{"formula": "ZrMgSi2O7", "sg": "C2", "xc": "PBEsol", "formation energy [eV per atom]": -3.06}
{"formula": "Cd2SnCuS4", "sg": "Imm2", "xc": "HSE06", "remark": "doubtful: it includes the strain energy of another functional's geometry", "formation energy [eV per atom]": -0.17}
{"formula": "Cu3CoTi4", "sg": "Pmm2", "xc": "r2SCAN", "formation energy [eV per atom]": -0.11}
{"formula": "Sn2Cu5Au", "sg": "Pmm2", "xc": "SevenNet-l3i5 (machine-learned potential)", "formation energy [eV per atom]": 0.00}
{"formula": "NbWMo2Rh2", "sg": "Imm2", "xc": "SevenNet-l3i5 (machine-learned potential)", "formation energy [eV per atom]": -0.03}
{"formula": "Zn2Ge2Sb3P", "sg": "C2", "xc": "PBEsol", "formation energy [eV per atom]": -0.01}
{"formula": "tetragonal tungsten monoboride", "measured": "formation enthalpy -66.1 kJ/mol (tetragonal, 298 K)", "xc": "MACE-MPA-0 (machine-learned potential)", "formation energy [eV per atom]": -0.39}
{"formula": "sodium bismuth sulfide", "sg": "Cm", "xc": "PBEsol", "formation energy [eV per atom]": -0.67}
{"formula": "AgSc2CSn", "sg": "P4/mmm", "xc": "WC", "formation energy [eV per atom]": -0.40}
{"formula": "Y4SiSe3", "sg": "I4/mmm", "xc": "LDA", "remark": "doubtful: it includes the strain energy of another functional's geometry", "formation energy [eV per atom]": -1.72}
{"formula": "PtRuTaMg", "sg": "F-43m", "xc": "r2SCAN", "formation energy [eV per atom]": -0.53}
{"formula": "BeCu3Te4", "sg": "P-43m", "xc": "AM05", "formation energy [eV per atom]": -0.05}
{"formula": "Ni7PtPdFe3", "sg": "Pmmm", "xc": "AM05", "remark": "doubtful: it includes the strain energy of another functional's geometry", "formation energy [eV per atom]": -0.06}
{"formula": "AlIn6P3As4", "sg": "R3m", "xc": "PBEsol", "formation energy [eV per atom]": -0.08}
{"formula": "GaAl2Fe3", "sg": "P-3m1", "xc": "r2SCAN", "remark": "doubtful", "formation energy [eV per atom]": -0.06}
{"formula": "C18H12N2Se2", "sg": "C2", "xc": "LDA", "remark": "doubtful: it includes the strain energy of another functional's geometry", "formation energy [eV per atom]": 0.08}